(110)-oriented silicon with hydrogen surface termination outside the reaction site, band of the symmetric Si-Cl stretch of Cl bonded to Si (mixed with the Si-Si stretch of SiH bonded to two Cl and Si; one mode per cell) at the reacting site after the step SiHCl3(g) → SiHCl2* + Cl* (at two bonded surface atoms (bare Si and bare Si)), A_cell = 1.3 nm² by PBEsol (remark: the product may have lower forms) => average length of the stretching bonds 2.061 Å
α-cristobalite SiO2(101) with 4.9 single silanols per nm², band of the Hf-O stretch of OH bonded to Hf (the 3rd highest in wavenumber of 3 such; 2 modes per cell) at the reacting site before the step Hf-O-H* + ZrCl4 → Hf-O-ZrCl3* + HCl (earlier: HfCl4 binds at O-H and loses Cl as HCl, then H2O replaces the grafted group's Cl with OH, releasing HCl (three times)), 1.6 nm² cell by PBEsol => average length of the stretching bonds 2.024 Å